When a carbon atom occupying an oxygen lattice site (CO) in HfZrO4 (hafnium zirconate) (space group Pc) (polar orthorhombic phase, Hf and Zr in alternate (001) planes, charge -2, on the O site with 2 Hf at 2.12 to 2.24 Å and 2 Zr at 2.15 to 2.26 Å, atom: Hf with 6 O at 2.07 to 2.27 Å and 1 C at 2.09 Å, 2.1 Å from the defect) is calculated with HSE06 ΔSCF on r2SCAN geometries (remark: such values missed their lab check, which had only other elements; the frozen core may make Hf's shifts 10 to 20% too large), the Hf 4f binding energy shift with respect to the pristine bulk is -1.31 eV.
We ran HSE06-D3(BJ)//r2SCAN+rVV10 on the reaction AsH2* + H* → AsH* + H2(g) (elimination from an adsorbed fragment; the group's H leaves with the other site's H) at the two atoms of one dimer (Ge-AsH2 and Ge-H) on Si(001)-(2×1):H surface, apart from the reacting sites (2.36 nm² simulation cell) (remark: not checked against measurements; a spin crossing wasn't calculated) and found that its E_act is 1.86 eV and its overall kinetic barrier for reaction and desorption (largest cumulative climb between any state and a later one) is 1.86 eV.
We ran r2SCAN-D4//ωB97X-D3(BJ) on gaseous CF3SF5 (name: trifluoromethylsulfur pentafluoride) (remark: not checked against measurements) and found that its IE_ad (cation made up of loosely associated fragments) is 10.20 eV and its vertical detachment energy of the anion is 3.76 eV.
When the Cl + Pt system (two neutral atoms in free space) (positive sign corresponds to δ+ on Pt, lowest electronic state obtained) is calculated with scalar-relativistic r2SCAN, the dipole moment at a separation of 1.3 Å is 1.31 D, the dipole moment at a separation of 1.4 Å is 1.29 D, the dipole moment at a separation of 1.5 Å is 1.24 D, the dipole moment at a separation of 1.6 Å is 1.22 D, the dipole moment at a separation of 1.8 Å is 1.39 D and the dipole moment at a separation of 2 Å is 1.87 D.